Calculated properties

[GLLB-SC] HfPtS4 (space group P2/m, no. 10), +0.8% (001) biaxial strain: hole mass (harmonic mean over directions) = 0.577 m_e
[DFT-LDA] ScBa2TaO6 (space group P4/mmm, no. 123) (remark: doubtful): hole mass (harmonic mean over directions) = 0.787 m_e
[GLLB-SC] Hf3Si3N8 (space group P-6): hole mass (harmonic mean over directions) = 4.120 m_e
[GGA-PBEsol] Zn5S4Te (space group I-4m2, no. 119), +0.5% (001) biaxial strain: hole mass (harmonic mean over directions) = 0.460 m_e, energy relative to the unstrained cell = 0.199 meV/atom, mean in-plane stress, positive in tension = 0.422 GPa